{"formula": "wurtzite GaN", "sg": "P63mc", "case": "+1.5% biaxial strain in the (0001) plane", "xc": "GFN1-xTB (tight binding)", "softest optical mode frequency at q = 0 (negative if unstable) [cm⁻¹]": 96.23}
{"formula": "RhRu₂Ag", "sg": "P3m1", "xc": "PET-OMat-S (machine-learned potential)", "softest optical mode frequency at q = 0 (negative if unstable) [cm⁻¹]": 64.40}